{"formula": "clean Ru(0001)", "case": "C atom (bonded to 3 H and C) of intact adsorbed butanal, at a coverage of 0.99/nm²", "xc": "r²SCAN ΔSCF on r²SCAN+rVV10 geometries", "remark": "its lab check passed, but had no case like this; the hole is probably overscreened in this small cell; a charge-transfer final state, so the main line may lie higher", "C 1s core-level binding energy relative to E_F (calibrated against one experimental peak) [eV]": 284.93}
{"formula": "OH-terminated amorphous HfO2 (6.7 OH nm⁻²)", "case": "C atom (bonded to H, 2 C and Hf; one of 5 alike) of intact adsorbed HfCp(NMe2)3, at a coverage of 0.84/nm²", "xc": "PBEsol ΔSCF on r²SCAN+rVV10 geometries", "remark": "its lab check passed, but had no case like this; one small patch, and a learned potential made the glass; at best metastable, as a reacted form is lower; a bond of the surface opens", "carbon 1s ionisation energy referred to the adsorbate-free surface's vacuum level after calibration against a single measured line [eV]": 289.28}
{"formula": "dried non-crystalline SiO2 with strained, surface-exposed Si and free OH at an areal density of 1.4 nm⁻²", "case": "C atom (in CH3; bonded to 3 H, and to Si of the surface) of reacted GaMe3 (split into C2H6Ga (on O) and CH3 (on Si)), at a coverage of 0.69/nm²", "xc": "PBEsol ΔSCF on r²SCAN+rVV10 geometries", "remark": "its lab check passed, but had no case like this; one small patch, and a learned potential made the glass; the surface is metastable, as it has a lower form; other products may be lower", "carbon 1s ionisation energy referred to the adsorbate-free surface's vacuum level after calibration against a single measured line [eV]": 290.29}
{"formula": "Mo(110) slab with a p(2×1) array of O adatoms in threefold-coordinated hollows (½ monolayer)", "case": "C atom (in C6H13S; bonded to 3 H and C) of reacted HexSH (split into C6H13S (on Mo) and H (on Mo)), at a coverage of 0.89/nm²", "xc": "RPBE ΔSCF on r²SCAN+rVV10 geometries", "remark": "its lab check passed, but had no case like this; other products may be lower; the hole is probably overscreened in this small cell", "C 1s core-level binding energy relative to E_F (calibrated against one experimental peak) [eV]": 284.54}